Simulation summary

amorphous InGaZnO4 of low density (5.53 g/cm³), O atom (bonded to 3 In and 1 Ga; 3.44 Å from the defect) at an O vacancy (charge +2; the missing O was bonded to 3 In; nearest metals In at 2.3 Å, In at 2.4 Å, In at 3.0 Å, Ga at 3.5 Å and In at 3.6 Å) by HSE06 on r2SCAN geometries (remark: such values missed their lab check; a learned potential made the glass; includes a lasting rearrangement of the glass) -> nuclear quadrupole coupling constant C_Q of ¹⁷O -3.05 MHz